protonolysis reaction RhCl3 + CH3C(O)OH → Rh(CH3C(O)O)Cl2 + HCl in the gas phase; PW6B95-D3(BJ)//ωB97X-D3(BJ) (remark: the same calculation in ωB97M-V missed its lab check on transition metals' reaction enthalpies; a ground state's spin is unsure); enthalpy change from reactants to products at 298 K: -29.3 kJ mol⁻¹
ZrN (Fm-3m), in tension along [110], other stresses relaxed; r2SCAN; volume change at 15% tensile strain: 7.5 %; volume change at 17.5% tensile strain: 8.8 %; volume change at 20% tensile strain: 10.3 %
O-deficient, Y-doped monoclinic HfO2 (P21/c), 12.5% of cation sites holding Y and 3.12% of O sites empty for charge neutrality, clamped to the polar phase's (001) plane at -2% biaxial strain, in its own lowest orientation, one quasi-random Hf28Y4O62 cell; r2SCAN+rVV10 (remark: not checked against measurements); minimum pseudocubic lattice parameter: 4.956 angstrom; intermediate pseudocubic lattice constant: 5.139 angstrom; longest pseudocubic axis: 5.378 angstrom
post-reactive complex for HfF4 + SiHCl3 → Hf(SiCl3)F3 + HF (silylation, gas phase), singlet; r2SCAN-D4//ωB97X-D3(BJ) (remark: not checked against measurements); enthalpy change from the free reactants at 298 K: 150.1 kJ mol⁻¹
Ir(111), with a quarter layer of O in fcc hollows (2×2), surface Ir atom (bonded to 9 Ir, and to Co of the adsorbate; 1.2 Å below the adsorbate-free surface's top heavy atom) beside intact adsorbed CoCp(CO)2, coverage 0.98 per nm²; r2SCAN ΔSCF on r2SCAN+rVV10 geometries (remark: its lab check passed, but had no case like this; at best metastable, as a reacted form is lower; a bond of the surface opens); Ir 4f7/2 core-level binding energy relative to EF (calibrated against one experimental peak): 60.29 eV; Ir 4f7/2 chemical shift referenced to the substrate's own Ir 4f7/2 line: -0.52 eV; Ir 4f7/2 core-level shift excluding final-state screening, relative to the same line of the substrate: -0.50 eV; final-state (screening) contribution to the Ir 4f7/2 binding energy shift from the substrate line: -0.02 eV
monoclinic ZrO2 (P21/c), F on O's site next to Y on Zr's site, in its lowest form at each charge; HSEsol (remark: not checked against measurements); E(0/+) - E_VBM: 0.27 eV; rate of change with pressure of ET − EV for the (+1/0) level: 11 meV/GPa; shift per unit pressure of the (+1/0) trap depth measured from the conduction band edge, EC − ET: -5 meV/GPa
O dangling bond (backed by one Si) near the interface of SiO2 on the polar faces of 4H-SiC, 3.3 Å into the amorphous SiO2 from interface 1, the Si face, (0001), of 4H-SiC against SiO2, total charge +1, reaction: O-H + H in a bond of the channel → bare O + H2; r2SCAN (remark: one path at one site in one model; the bonds that change differ from those named; an end point may not be fully relaxed; the end is hardly a minimum; more than one step, with one saddle converged; the path dips below its start; only H's modes are counted; not checked against measurements); zero-point vibrational energy (ZPVE) correction to the forward barrier height, with H: -0.224 eV; zero-point energy contribution to the forward reaction barrier for deuterium: -0.159 eV; ZPVE correction to the reverse reaction barrier with H: -0.022 eV; zero-point vibrational energy correction to the reverse activation barrier, deuterium isotope: -0.016 eV; zero-point energy contribution to ΔE of reaction, with hydrogen: -0.202 eV; ΔE_ZPE (reaction, D): -0.143 eV
Al atom dissolved interstitially in amorphous GeSe, charge +3, Fermi level at mid-gap, mean over cells' lowest sites; r2SCAN+rVV10 on r2SCAN geometries (remark: not checked against measurements; a learned potential made the glass); incorporation energy with respect to bulk Al: -0.18 eV; insertion energy relative to an isolated Al atom: -3.91 eV
beta-Si3N4 (0001) surface, 6.0 OH/nm² + 6.0 NH/nm², reaction O-H* + ZnEt2 → O-ZnEt* + C2H6 (first ligand exchange), 1.50 nm² cell; transition-state theory on HSE06-D3(BJ)//r2SCAN+rVV10 (remark: r2SCAN+rVV10 missed its lab check on barriers); log10 of the rate coefficient in s⁻¹ for crossing the barrier out of the adsorbed state at 100 °C: 3.7; log10 of the rate coefficient in s⁻¹ for crossing the barrier out of the adsorbed state at 200 °C: 5.6; log10 of the rate coefficient in s⁻¹ for crossing the barrier out of the adsorbed state at 300 °C: 6.9; log10 of the rate coefficient in s⁻¹ for crossing the barrier out of the adsorbed state at 400 °C: 7.8
bond scission in MoO2Cl2* yielding MoOCl2* + O* on Si-terminated Mo3Si(110) after adsorption of an additional 8.9 Si atoms nm⁻², 1.35 nm² cell; harmonic transition-state theory on r2SCAN+rVV10//rev-vdW-DF2 (remark: the same calculation in rev-vdW-DF2 missed its lab check on clean surfaces' barriers; an adsorbed state may be short-lived; may be too fast, as any rise to the separated fragments isn't counted); log10 of the forward rate coefficient in s⁻¹ at 200 °C: 7.0; log10 of the forward rate coefficient in s⁻¹ at 300 °C: 8.0; log10 of the forward rate coefficient in s⁻¹ at 400 °C: 8.7
dissociation of adsorbed SiH2Cl2 into adsorbed SiH2Cl and adsorbed Cl on the Si-terminated (011) surface of MnP-type RhSi (b < a < c setting) precovered with 10.1 F per nm², 1.58 nm² cell; rev-vdW-DF2 (remark: this method missed its lab check on clean surfaces' barriers; the surface itself rearranges; the layer rearranges into a lower form than its reference; the layer has a lower arrangement that the search missed; counts from the reactant's rearranged layer; the top may be too high, as its layer is in a higher form than the reactant's; may include a further rebuilding of the surface; only an estimate, as no saddle converged); activation energy from the adsorbed reactant: 0.45 eV
F at a Σ = 13 (431)[-111] symmetric tilt GB in face-centred cubic Cu, most stable site, one solute atom per 0.98 nm²; r2SCAN; distance from the F solute to the nearest Cu atom: 2.06 angstrom; Bader charge of the F solute: -0.78 e; V_Voronoi of the F solute: 11.8 Å³